MnP-type PtSi(010) on both sides of 7 atomic planes of Ta-terminated rock-salt TaN(111), written from the bottom layer up, lattice-matched with 1:4:1 surface cells, strains up to 2.9%, close-packed rows misoriented by 15° at the lower interface and 15° at the upper
functional: r²SCAN
remark: an idealized interface; a layer is distorted or partly rebuilt
net QTAIM charge per unit area of the lower PtSi: -5.2 e/nm²
net charge per unit area of the TaN from Bader analysis: 10.3 e/nm²
areal net Bader charge of the upper PtSi: -5.2 e/nm²